Crystal & Space group & Method & Result \\
\hline
TiAt2O7 & Cmcm & DFT (r2SCAN) & mean Bader basin volume (Ti) 6.8 Å³; mean Bader basin volume (At) 15.4 Å³; mean Bader basin volume (O) 14.7 Å³ \\
perovskite DyCoO$_3$ & - & r2SCAN+U & mean Bader basin volume (Dy) 12.4 Å³; mean Bader basin volume (Co) 7.1 Å³; mean Bader basin volume (O) 10.5 Å³ \\